Compound, Case, Method, Remark, Segregation energy from substitutional solution in bulk molybdenum (negative when the solute is bound) [eV]
Au at the Σ19 (116)[1-10] STGB in bcc Mo, "solute swapped for a Mo atom 3.1 Å from the plane of the boundary, one per 0.61 nm² of boundary area", r²SCAN, this method missed its lab check, -1.00